Calculated properties

With BLYP, we obtain for B2CoIr2Sc (space group No. 66) (-1% biaxial strain in the (010) plane) a calculated energy gap of 0.00 eV.

Calculations on BeTe2Zn (space group No. 160) (-1.2% biaxial strain in the (0001) plane) with r2SCAN0 yield a calculated energy gap of 3.36 eV.